* Y₆Bi₃TeSe₂(0 1 0) slab [C2/m, monoclinic], 12.8 Å slab: HSE06 workfunction 3.2 eV
* NaLaHf2O6 [Imm2], neutral F interstitial, 30-atom cell, from the pure elements: SevenNet-0 (machine-learned potential) formation energy E_f -1.0 eV